Calculated properties

Calculations on Hg₇SSeTe₅ (Cm, no. 8) with LDA yield a mixing energy relative to Hg₇S₂Te₅ and Hg₇Se₂Te₅ in the Cm structure of 0.063 meV/atom.